Simulation summary

According to PBE, C15 LaOs2 (space group Fd-3m) (no spin) has a crystallographic density Dx of 14.80 g/cm^3, an E_coh of 7.03 eV atom⁻¹ and an electronic DOS g(EF) of 1.22 per eV per atom.
According to r²SCAN, Ca3CuO2F4 (space group P4/mmm) has a crystallographic density Dx of 3.82 g/cm^3, an energy relative to competing phases of 5 meV/atom and an E_coh of 5.28 eV atom⁻¹.
According to PBE, Ta3B2As2 (space group P-6m2) has a crystallographic density Dx of 12.30 g/cm^3, an energy relative to competing phases of 93 meV/atom, an E_coh of 6.70 eV atom⁻¹ and an electronic DOS g(EF) of 0.30 per eV per atom.
At the r2SCAN+rVV10 level, AsTeBr (space group P3m1) shows a crystallographic density Dx of 5.45 g/cm^3, an energy relative to competing phases of -34 meV/atom and an E_coh of 2.60 eV atom⁻¹.